- PtSeTe (P3m1), 3 GPa: PBE+D3(BJ) calculated band-gap energy 0.00 eV
- BaSrTa2O6 (Amm2), at 8 GPa: DFT (r2SCAN) calculated band-gap energy 0.00 eV
- Lu$_4$In$_4$AlGaN$_{10}$ (Pm): DFT-PBEsol (remark: doubtful) calculated band-gap energy 1.34 eV
- BaSrNBr (R3m), +1.2% uniaxial strain parallel to [0001]: HSE06@PBE calculated band-gap energy 2.63 eV